Computed values

Within PBEsol, potassium cobalt fluoride (P4/mmm) (+0.8% [110] uniaxial strain) is found to have a strain averaged over the two transverse directions of -0.254 %.
Within MACE-MPA-0 (machine-learned potential), CrSi (P213) is found to have a formation energy from the elements of -0.31 eV/atom. In the lab, CrSi (P213) shows a formation enthalpy of -15 kcal/mol (298 K).
Within PBEsol, Cu2HfS4Zn (I-4) is found to have a lattice parameter along the a axis of 5.335 Å, a unit cell dimension c of 10.81 Å, a volumetric mass density of 5.386 g/cm^3, a mean nearest-neighbour distance of 2.302 Å, a minimum first-shell coordination distance d_min of Cu of 2.282 Å and a maximum first-shell Cu–neighbour separation r_max of 2.284 Å.
Within CHGNet 0.3.0 (machine-learned potential), AgGaMg2Se4 (Pmn2_1) ((010) plane strained biaxially by +2.4%) is found to have an atomic volume of 26.7 Å^3/atom.
MgO2Zn (P3m1) ((0001) plane strained biaxially by -3%) was studied in SevenNet-l3i5 (machine-learned potential), where its E(ε) − E(0) equals 14.52 meV atom⁻¹ and its average in-plane stress (tensile positive) equals -6.516 GPa.
Al3Cd2GaS8 (C2) ((010) plane strained biaxially by +3%) was studied in PBEsol, where its effective mass of electrons equals 0.24 mₑ.
Pb6S2Se3Te (P2) was studied in r2SCAN, where its volumetric mass density equals 7.791 g/cm^3, its mean nearest-neighbour distance equals 2.975 Å, its lattice parameter along the a axis equals 7.557 Å, its unit-cell edge length b equals 4.415 Å, its unit cell dimension c equals 10.68 Å and its β angle of the conventional unit cell equals 90.16 degrees.
Al6Co2CuNiPt2 (Pmm2) (+2.4% strain along the [001] axis, no transverse cell relaxation) was studied in MACE-MPA-0 (machine-learned potential), where its E(ε) − E(0) equals 5.830 meV atom⁻¹ and its uniaxial stress (tension positive) equals 5.777 GPa.